| Compound | System | Theory | Remark | Forward reaction barrier, Ea,fwd [eV] | Activation energy of the reverse reaction starting from the adsorbed products [eV] | Ea,overall incl. desorption (largest energy increase from any state to a later one) [eV] |
|---|---|---|---|---|---|---|
| otherwise H-covered Ge(001)-2×1, strained by −3.0% in its plane | reaction Cl* + H* → HCl(g) (recombinative desorption) at the two atoms of one dimer (Ge-Cl and Ge-H), 2.41 nm² cell | HSE06-D3(BJ)//r2SCAN+rVV10 | r2SCAN+rVV10 missed its lab check on barriers | 1.79 | 0.06 | 2.07 |